Calculated properties

Fr4ZrSe4 (I-42m) was studied in r²SCAN with spin–orbit coupling, where its SOC-induced split-off energy of the valence band equals 0.31 eV, its valence-band spin splitting Δ_v equals 3 meV, its k-linear spin-splitting coefficient of the valence band equals 0.07 eV Å and its spin-splitting energy ΔE (CB) equals 0.00 meV.
Within r²SCAN with spin–orbit coupling, Mg₆S₈Zr (Fm3̄m, No. 225) is found to have a SOC-induced split-off energy of the valence band of 0.10 eV, a valence-band spin splitting Δ_v of 0.00 meV, a k-linear spin-splitting coefficient of the valence band of 0.00 eV Å, a spin-splitting energy ΔE (CB) of 0.00 meV and a spin-splitting coefficient α_CB of 0.00 eV Å.
Within r²SCAN with spin–orbit coupling, ordered In₀.₅Al₀.₅Sb (R3m, No. 160) is found to have a SOC-induced split-off energy of the valence band of 0.68 eV, a valence-band spin splitting Δ_v of 0.00 meV and a spin-splitting energy ΔE (CB) of 0.00 meV.
Within r²SCAN with spin–orbit coupling, rock-salt rubidium iodide is found to have a SOC-induced split-off energy of the valence band of 1.00 eV, a valence-band spin splitting Δ_v of 0.00 meV, a k-linear spin-splitting coefficient of the valence band of 0.00 eV Å, a spin-splitting energy ΔE (CB) of 0.00 meV and a spin-splitting coefficient α_CB of 0.00 eV Å.
Within r²SCAN with spin–orbit coupling, ordered Ba₀.₂₅Sr₀.₂₅Ca₀.₅Se (P2/m, No. 10) is found to have a SOC-induced split-off energy of the valence band of 0.40 eV, a valence-band spin splitting Δ_v of 0.00 meV, a k-linear spin-splitting coefficient of the valence band of 0.00 eV Å, a spin-splitting energy ΔE (CB) of 0.00 meV and a spin-splitting coefficient α_CB of 0.00 eV Å.
Cd2SnGeP4 (I-4) was studied in r²SCAN with spin–orbit coupling, where its SOC-induced split-off energy of the valence band equals 0.082 eV, its valence-band spin splitting Δ_v equals 0.00 meV and its spin-splitting energy ΔE (CB) equals 0.00 meV.
Within r²SCAN with spin–orbit coupling, ordered CsSr₀.₂₅Ca₀.₇₅Br₃ (Im3̄m, No. 229) is found to have a SOC-induced split-off energy of the valence band of 0.26 eV, a valence-band spin splitting Δ_v of 0.00 meV, a k-linear spin-splitting coefficient of the valence band of 0.00 eV Å, a spin-splitting energy ΔE (CB) of 0.00 meV and a spin-splitting coefficient α_CB of 0.00 eV Å.
Within r²SCAN with spin–orbit coupling, LaN₃Y₂ (C2/m, No. 12) is found to have a SOC-induced split-off energy of the valence band of 0.066 eV, a valence-band spin splitting Δ_v of 0.00 meV, a k-linear spin-splitting coefficient of the valence band of 0.00 eV Å, a spin-splitting energy ΔE (CB) of 0.00 meV and a spin-splitting coefficient α_CB of 0.00 eV Å.
ScTaS4 (C2/m) was studied in r²SCAN with spin–orbit coupling, where its SOC-induced split-off energy of the valence band equals 0.13 eV, its valence-band spin splitting Δ_v equals 0.00 meV, its k-linear spin-splitting coefficient of the valence band equals 0.00 eV Å, its spin-splitting energy ΔE (CB) equals 0.00 meV and its spin-splitting coefficient α_CB equals 0.00 eV Å.
Within r²SCAN with spin–orbit coupling, ordered Sr₀.₇₅Ca₀.₂₅S (P4/mmm, No. 123) is found to have a SOC-induced split-off energy of the valence band of 0.10 eV, a valence-band spin splitting Δ_v of 0.00 meV, a k-linear spin-splitting coefficient of the valence band of 0.00 eV Å, a spin-splitting energy ΔE (CB) of 0.00 meV and a spin-splitting coefficient α_CB of 0.00 eV Å.
GeIn₂S (I4̄2d, No. 122) was studied in r²SCAN with spin–orbit coupling, where its SOC-induced split-off energy of the valence band equals 0.13 eV, its valence-band spin splitting Δ_v equals 43 meV, its k-linear spin-splitting coefficient of the valence band equals 0.30 eV Å, its spin-splitting energy ΔE (CB) equals 0.00 meV and its spin-splitting coefficient α_CB equals 0.28 eV Å.
Within r²SCAN with spin–orbit coupling, AsCa₄OSb (I4mm, No. 107) is found to have a SOC-induced split-off energy of the valence band of 0.39 eV, a valence-band spin splitting Δ_v of 0.00 meV and a spin-splitting energy ΔE (CB) of 0.00 meV.